Calculated properties

With r2SCAN with hybrid band edges, we obtain for the amorphous La0.5Y0.5O0.91N0.39–4H-SiC interface (remark: a learned potential made the glass) a ΔEv (barrier for holes) of 0.100 eV.

Calculations on Os on amorphous HfO2 with r2SCAN with HSE06 band edges (remark: a learned potential made the glass; doubtful) yield a Schottky barrier to the valence band of 3.47 eV.